Simulation summary

When the (110) surface of tetragonal LaC2 [I4/mmm] (ending in LaC2 over LaC2) is calculated with r²SCAN, the surface energy σ is 0.66 J/m². When AgPtF5(13-1) surface [C2/c] (a half layer of F termination above F, a half layer of F and F) is calculated with r²SCAN, the surface energy σ is 0.27 J/m². When Na2TiGeO5(100) surface [P4/nmm] (a half layer of Na termination above O) is calculated with r²SCAN, the surface energy σ is 1.07 J/m². When the (115) surface of Ba15SrCa4 [P4/mmm] (ending in Ba15SrCa4 over Ba15SrCa4) is calculated with r²SCAN, the surface energy σ is 0.31 J/m².